{"compound": "Al6Co5Fe(010)", "space_group": "Cmmm", "system": "t_film = 18.0 Å", "method": "HSE06", "work function [eV]": 4.64}
{"compound": "TaS2", "system": "bismuth substitutional on sulfur (Bi(S)) in a sheet, 1 of 24 replaced", "method": "HISS", "remark": "doubtful: the cells may differ in a second way, such as a distortion that only some of them made, so their differences needn't come from the stated change", "DOS near EF (about ±0.4 eV) [states/eV per atom]": 0.190}